DFT results

interstitially dissolved oxygen at the asymmetric 22° boundary between (10 9̄ 1̄ 7) and (5 1̄1 6 7) facing planes in hcp ruthenium, position 129 in the MLIP stability order of 136 sites (most stable = 1), coverage of 0.84 solute atoms per nm² by r2SCAN (remark: the solute changed the boundary's structure) → nearest-neighbor O-Ru distance (shortest) 1.90 Å, net Bader charge of the O solute atom -0.98 e, Voronoi cell volume of the O solute 10.0 Å^3